Compound; Symmetry; Theory; Near-Fermi-level density of states (DOS, window half-width ≈ 0.4 eV) [states/eV per atom]
TaPt2S5Te; Cm; r²SCAN+D3(BJ); 0.241